Calculated properties

Q: What does r²SCAN+rVV10 give for a Ta interstitial (Ta_i) in zinc blende InP (remark: this charge state isn't settled)?
A: The nearest-neighbor Ta-P distance (charge state +5) is 2.41 Å, the nearest-neighbor Ta-P distance (charge state +4) is 2.40 Å, the nearest-neighbor Ta-P distance (charge state +2) is 2.38 Å and the nearest-neighbor Ta-P distance (charge state +1) is 2.36 Å.

Task: estimate the DD-RSH-CAM result for a Ta dopant on an Al site (TaAl) in zinc blende AlP.
Answer: nearest-neighbor Ta-P distance (charge state +2) 2.41 Å, Ta dopant offset from the lattice site at q = +2 0.07 Å, nearest-neighbor Ta-P distance (charge state +1) 2.41 Å, Ta dopant offset from the lattice site at q = +1 0.07 Å, nearest-neighbor Ta-P distance (charge state 0) 2.43 Å and Ta dopant offset from the lattice site at q = 0 0.01 Å